First-principles data

With r2SCANh, we obtain for monoclinic Zn$_8$ZrSn$_{15}$O$_{40}$ (Cm) an energy of formation of -1.82 eV per atom.
Calculations on tetragonal Fe$_{15}$GaGe$_4$ (P4/mmm) with r2SCAN yield an energy of formation of -0.09 eV per atom.
Calculations on Sc31AlO32(O2)16 (Cm) with r2SCAN yield an energy of formation of -3.11 eV per atom.
With r2SCAN, we obtain for hexagonal CoZn$_3$ (P6$_3$/mmc) (no spin) an energy of formation of 0.02 eV per atom.
With r2SCAN, we obtain for LaSnO (P4/nmm) an energy of formation of -2.36 eV per atom.
Calculations on orthorhombic Rb$_2$MgO$_2$ (Ibam) with r2SCAN yield an energy of formation of -1.83 eV per atom.
Calculations on L21 Co$_2$NbAl with r2SCAN yield an energy of formation of -0.46 eV per atom.
With r2SCAN, we obtain for orthorhombic Ti$_{63}$Al (Fmm2) an energy of formation of 0.00 eV per atom.
With r2SCAN, we obtain for tetragonal HfTe$_4$ (P4/mcc) an energy of formation of -0.58 eV per atom.
With HSE06, we obtain for orthorhombic MgHg$_2$Se$_2$S (Cmc2$_1$) an energy of formation of -0.69 eV per atom.
With r2SCAN, we obtain for CsCl-type RuSi (Pm-3m) an energy of formation of -0.64 eV per atom. Experiment gives RuSi (phase not stated) a formation enthalpy of -67 kJ/mol (298 K).
Calculations on tetragonal HgZn$_3$Te$_4$ (I$\bar{4}$2m) with r2SCAN yield an energy of formation of -0.47 eV per atom.